DFT-LDA run on GaAl2As2Sb (space group I-4m2, tetragonal) finished: elastic stiffness constant C13 = 51.12 GPa, elastic stiffness constant C33 = 103.1 GPa, elastic stiffness constant C44 = 46.84 GPa, Hill-averaged Poisson ratio = 0.269, empirical-model Hv = 5.629 GPa, vL (polycrystal) = 5.115 km/s
HSE06 hybrid DFT run on CaLa2Ru (space group R-3m, rhombohedral) finished: elastic stiffness constant C13 = 11.37 GPa, elastic stiffness constant C33 = 36.57 GPa, elastic stiffness constant C44 = 7.81 GPa, Hill-averaged Poisson ratio = 0.299, vL (polycrystal) = 2.883 km/s, S-wave velocity of the polycrystalline material = 1.545 km/s
HSE06+D3(BJ) run on Mg2AsPS6 (space group R3, rhombohedral) finished: elastic stiffness constant C13 = 8.23 GPa, elastic stiffness constant C33 = 41.33 GPa, elastic stiffness constant C44 = 11.13 GPa, Hill-averaged Poisson ratio = 0.225
DFT (PBEsol) run on RuSi (ruthenium monosilicide) (space group P4/nmm, tetragonal) finished: elastic stiffness constant C13 = 148.4 GPa, elastic stiffness constant C33 = 360.2 GPa, elastic stiffness constant C44 = 91.96 GPa, Hill-averaged Poisson ratio = 0.334
SOGGA11 run on Li2NaAuO (space group P4/mmm, tetragonal) finished: elastic stiffness constant C13 = 14.59 GPa, elastic stiffness constant C33 = 88.55 GPa, elastic stiffness constant C44 = 18.87 GPa, Hill-averaged Poisson ratio = 0.266, vL (polycrystal) = 3.940 km/s, S-wave velocity of the polycrystalline material = 2.225 km/s
DFT (PBEsol) run on ZnIn4P4S (space group R3m, rhombohedral) finished: elastic stiffness constant C13 = 38.58 GPa, elastic stiffness constant C33 = 123.6 GPa, elastic stiffness constant C44 = 27.33 GPa, Hill-averaged Poisson ratio = 0.297, vL (polycrystal) = 4.831 km/s, S-wave velocity of the polycrystalline material = 2.595 km/s
rVV10 run on Na3Sr3AsSb2 (space group P-62m) finished: elastic stiffness constant C13 = 17.70 GPa, elastic stiffness constant C33 = 66.54 GPa, elastic stiffness constant C44 = 25.36 GPa, Hill-averaged Poisson ratio = 0.207, vL (polycrystal) = 3.989 km/s, S-wave velocity of the polycrystalline material = 2.424 km/s
DFT (PBEsol) run on ordered RbMgAs0.5Sb0.5 (space group P4mm, tetragonal) finished: elastic stiffness constant C13 = 13.43 GPa, elastic stiffness constant C33 = 32.55 GPa, elastic stiffness constant C44 = 11.12 GPa, Hill-averaged Poisson ratio = 0.229, vL (polycrystal) = 3.441 km/s, S-wave velocity of the polycrystalline material = 2.041 km/s
DFT-LDA run on ScZr2Al (space group P4/mmm, tetragonal) finished: elastic stiffness constant C13 = 76.42 GPa, elastic stiffness constant C33 = 128.5 GPa, elastic stiffness constant C44 = 64.08 GPa, Hill-averaged Poisson ratio = 0.305, vL (polycrystal) = 5.336 km/s, S-wave velocity of the polycrystalline material = 2.827 km/s
DFT (PBEsol) run on InAsO3 (space group R3m, rhombohedral) finished: elastic stiffness constant C13 = 47.92 GPa, elastic stiffness constant C33 = 90.75 GPa, elastic stiffness constant C44 = 15.06 GPa, Hill-averaged Poisson ratio = 0.373, vL (polycrystal) = 4.729 km/s, S-wave velocity of the polycrystalline material = 2.126 km/s
DFT (PBEsol) run on KLiBe2Sb2 (space group P-3m1) finished: elastic stiffness constant C13 = 13.72 GPa, elastic stiffness constant C33 = 52.90 GPa, elastic stiffness constant C44 = 15.05 GPa, Hill-averaged Poisson ratio = 0.239, vL (polycrystal) = 4.207 km/s, S-wave velocity of the polycrystalline material = 2.463 km/s
HSE06 hybrid DFT run on BaNi2Si (space group R-3m, rhombohedral) finished: elastic stiffness constant C13 = 33.31 GPa, elastic stiffness constant C33 = 124.2 GPa, elastic stiffness constant C44 = 11.09 GPa, Hill-averaged Poisson ratio = 0.338, vL (polycrystal) = 4.369 km/s, S-wave velocity of the polycrystalline material = 2.159 km/s
DFT (PBEsol) run on ordered K2NaP0.5As0.5 (space group P-6m2, hexagonal) finished: elastic stiffness constant C13 = 8.75 GPa, elastic stiffness constant C33 = 29.90 GPa, elastic stiffness constant C44 = 10.09 GPa, Hill-averaged Poisson ratio = 0.239, vL (polycrystal) = 3.972 km/s, S-wave velocity of the polycrystalline material = 2.326 km/s
DFT (PBEsol) run on AgMn2AlO4 (space group I-42m, tetragonal) (remark: not the ground state) finished: elastic stiffness constant C13 = 115.8 GPa, elastic stiffness constant C33 = 127.7 GPa, elastic stiffness constant C44 = 24.42 GPa, frequency of the highest optical mode at Γ in the computed cell = 697.7 cm^-1, maximum spin magnetic moment on a single atom = 4.079 Bohr magnetons, Hill-averaged Poisson ratio = 0.444
DFT (PBEsol) run on BaAuZn2 (space group R-3m, rhombohedral) finished: elastic stiffness constant C13 = 23.60 GPa, elastic stiffness constant C33 = 66.67 GPa, elastic stiffness constant C44 = 9.44 GPa, directionally averaged bare plasma frequency = 5.027 eV, in-plane Drude plasma frequency = 5.714 eV, ħω_p,c = 3.240 eV
DFT (PBEsol) run on Sr2Li2CoO2S2 (space group I4/mmm, tetragonal) finished: elastic stiffness constant C13 = 40.67 GPa, elastic stiffness constant C33 = 99.95 GPa, elastic stiffness constant C44 = 41.12 GPa, maximum spin magnetic moment on a single atom = 1.623 Bohr magnetons, Hill-averaged Poisson ratio = 0.245, vL (polycrystal) = 5.726 km/s
r2SCAN meta-GGA run on CsKCaH4 (space group I4mm, tetragonal) finished: elastic stiffness constant C13 = 7.63 GPa, elastic stiffness constant C33 = 29.43 GPa, elastic stiffness constant C44 = 7.84 GPa, Hill-averaged Poisson ratio = 0.230, vL (polycrystal) = 3.701 km/s, S-wave velocity of the polycrystalline material = 2.192 km/s
DFT (PBEsol) run on ZrTaFeAl3 (space group R3m, rhombohedral) finished: elastic stiffness constant C13 = 83.31 GPa, elastic stiffness constant C33 = 268.9 GPa, elastic stiffness constant C44 = 100.6 GPa, maximum spin magnetic moment on a single atom = 1.669 Bohr magnetons, Hill-averaged Poisson ratio = 0.226, vL (polycrystal) = 6.147 km/s
HSE06 hybrid DFT run on Ag3WO3F3 (space group R3, rhombohedral) finished: elastic stiffness constant C13 = 30.83 GPa, elastic stiffness constant C33 = 49.27 GPa, elastic stiffness constant C44 = 6.51 GPa, Hill-averaged Poisson ratio = 0.414, vL (polycrystal) = 2.840 km/s, S-wave velocity of the polycrystalline material = 1.090 km/s
DFT (PBEsol) run on LaMn2AlGaB (space group P4mm, tetragonal) finished: elastic stiffness constant C13 = 61.12 GPa, elastic stiffness constant C33 = 194.8 GPa, elastic stiffness constant C44 = 92.91 GPa, maximum spin magnetic moment on a single atom = 1.287 Bohr magnetons, Hill-averaged Poisson ratio = 0.210, vL (polycrystal) = 6.181 km/s
DFT (PBEsol) run on EuCuCoP2 (space group I-4m2, tetragonal) finished: elastic stiffness constant C13 = 86.12 GPa, elastic stiffness constant C33 = 185.1 GPa, elastic stiffness constant C44 = 96.44 GPa, maximum spin magnetic moment on a single atom = 6.577 Bohr magnetons, Hill-averaged Poisson ratio = 0.241, vL (polycrystal) = 5.424 km/s
optB88-vdW run on HgInAlTe4 (space group I-4, tetragonal) finished: elastic stiffness constant C13 = 33.53 GPa, elastic stiffness constant C33 = 50.09 GPa, elastic stiffness constant C44 = 23.42 GPa, Hill-averaged Poisson ratio = 0.316, vL (polycrystal) = 3.174 km/s, S-wave velocity of the polycrystalline material = 1.646 km/s
rVV10 run on CaAgSeCl (space group R-3m) finished: elastic stiffness constant C13 = 29.94 GPa, elastic stiffness constant C33 = 31.60 GPa, elastic stiffness constant C44 = 23.06 GPa, Hill-averaged Poisson ratio = 0.310
HSE06 hybrid DFT run on BaCuSn (space group P-6m2, hexagonal) finished: elastic stiffness constant C13 = 18.89 GPa, elastic stiffness constant C33 = 64.06 GPa, elastic stiffness constant C44 = 18.09 GPa, Hill-averaged Poisson ratio = 0.355, vL (polycrystal) = 3.152 km/s, S-wave velocity of the polycrystalline material = 1.494 km/s